We ran HSE06 on a neutral tantalum-site vacancy (14-fold site) in a sheet of Ta2Se (selenium-rich, 54 atoms/cell) (remark: doubtful: it includes the strain energy of another functional's geometry) and found that its formation energy is 2.3 eV.
When the (100) surface of SrCuGaSi2 in I-4m2 (8.5 Å film) is calculated with r²SCAN, the work function is 3.6 eV.
We ran HSE12s on a substitutional titanium impurity at the tantalum site in rhombohedral HfTa2Nb2C5 in R-3m (substituted fraction x = 1/8) and found that its density of states within about 0.4 eV of the Fermi level is 0.242 states/eV per atom.
When trigonal FeCoNi2 in P-3m1 is calculated with PBEsol, the lattice constant a is 2.460 Å, the lattice constant c is 8.068 Å, the density is 9.116 g/cm³, the mean distance to the nearest neighbour is 2.457 Å and the shortest distance between two atoms is 2.456 Å.